Relaxed structures from a DFT study of Ge on La's site next to Y on La's site in La2O3 (P-3m1)

They can include metastable forms, forms that only their symmetry keeps from distorting, and reference structures, such as a clean host or a free molecule. Many lattices were held, and may come from another functional. Learned potentials proposed many of the starting structures, and made any amorphous part.

A supercell with the defect (1 Ge, 46 La, 72 O and 1 Y atoms, net moment 1 μB), relaxed in HSE06:
120
Lattice="0 13.6321 0 11.8057 -6.816 0 0 -6.816 -12.254" pbc="T T T"
O 0.032 -6.769 -12.25
O 3.903 -6.769 -12.249
La 11.801 -11.358 -10.717
La 5.868 -7.961 -10.743
La 9.805 -7.975 -10.734
La 7.904 -4.563 -10.739
La 3.94 -4.543 -10.716
La 5.936 -1.16 -10.733
La 1.968 -1.115 -10.705
La 9.873 -1.144 -10.743
La 0.045 2.256 -10.736
La 3.891 2.256 -10.736
La 7.836 2.254 -10.74
La 1.968 5.723 -10.709
O 7.85 -9.101 -10.119
O 11.783 -9.074 -10.088
O 1.968 -5.677 -10.051
O 5.929 -5.679 -10.121
O 9.858 -5.712 -10.11
O 3.959 -2.258 -10.088
O 7.891 -2.285 -10.119
O 5.883 1.104 -10.11
O 9.812 1.138 -10.121
O 0.039 4.552 -10.098
O 3.896 4.552 -10.099
O 1.967 1.112 -9.997
O 5.887 -7.985 -8.347
O 9.809 -7.963 -8.305
O 0.012 -4.531 -8.314
O 3.924 -4.531 -8.314
O 7.948 -4.522 -8.301
O 11.774 -4.525 -8.298
O 9.854 -1.169 -8.347
O 5.932 -1.146 -8.304
O 3.967 2.291 -8.298
O 7.792 2.294 -8.301
O 1.968 -1.229 -8.233
O 1.968 5.694 -8.246
La 9.869 -5.697 -7.652
La 5.871 1.119 -7.653
La 11.772 -9.103 -7.642
La 5.924 -5.684 -7.645
La 3.969 -2.287 -7.642
La 7.898 -2.266 -7.645
La 1.968 1.12 -7.606
La 9.817 1.133 -7.645
La 0.013 4.547 -7.594
La 3.922 4.547 -7.595
La 7.843 4.551 -7.645
La 1.967 7.951 -7.591
O 11.468 0.179 -6.19
O 1.967 3.04 -6.176
O 4.274 6.993 -6.189
O 7.839 -6.821 -6.116
O 11.778 -6.838 -6.118
O 5.955 -3.403 -6.13
O 3.961 -0.022 -6.118
O 7.903 -0.005 -6.114
O 9.787 3.413 -6.131
O 1.968 -3.582 -6.029
O 9.964 -3.308 -6.039
O 5.776 3.509 -6.038
La 9.836 -7.952 -4.6
La 3.916 -4.644 -4.616
La 7.881 -4.522 -4.58
La 1.969 -1.187 -4.585
La 5.905 -1.136 -4.6
La 9.902 -1.088 -4.617
La 0.067 2.31 -4.611
La 3.868 2.309 -4.611
La 7.86 2.293 -4.58
La 5.84 5.727 -4.616
La 0.019 8.987 -4.615
O 9.86 -5.663 -3.957
O 3.944 -2.327 -3.96
O 5.88 1.153 -3.958
O 11.798 4.489 -3.96
Ge 1.968 5.698 -4.039
O 1.968 7.612 -3.963
O 7.9 -2.245 -3.941
O 1.968 1.066 -3.905
O 9.811 1.171 -3.881
O 7.841 4.571 -3.94
O 0.309 4.716 -3.944
O 3.627 4.716 -3.943
O 5.93 7.987 -3.881
O 5.886 -1.139 -2.161
O 9.902 -1.144 -2.172
O 0.014 2.326 -2.19
O 3.92 2.326 -2.19
O 5.839 5.673 -2.17
O 9.856 5.676 -2.161
O 1.967 5.763 -2.156
O 0.128 9.001 -2.196
O 3.808 9.001 -2.197
O 7.882 -4.529 -2.145
O 1.968 -1.196 -2.143
O 7.859 2.287 -2.145
La 9.859 -5.666 -1.531
La 3.936 -2.353 -1.542
La 7.896 -2.243 -1.529
La 1.968 1.11 -1.507
La 5.882 1.15 -1.531
La 9.867 1.148 -1.506
La 7.846 4.572 -1.528
Y 1.969 7.944 -1.477
La 5.875 7.965 -1.506
La 0.001 11.279 -1.541
La 0.018 4.559 -1.436
La 3.916 4.558 -1.435
O 9.872 -3.374 -0.016
O 7.918 -0.014 -0.03
O 5.87 3.441 -0.016
O 9.91 3.368 -0.045
O 1.968 3.453 -0.009
O 7.824 6.802 -0.03
O 0.167 6.858 -0.03
O 3.765 6.86 -0.032
O 1.968 9.998 -0.03
O 5.831 10.184 -0.044
